Calculated properties

## tetragonal NbPt2 in I4/mmm, (110)-oriented surface, 4.8 Å thick film
r²SCAN results
mean distance to the nearest neighbour: 2.615 Å
distance between the film's outermost nuclei: 2.265 Å
shortest distance between two atoms: 2.615 Å